Calculated properties

crystal & space group & theory & remark & atomic volume [Å³ per atom] \\
\hline
Cd2ScPd2 & C2/m & MACE-MPA-0 (machine-learned potential) & doubtful & 18.5 \\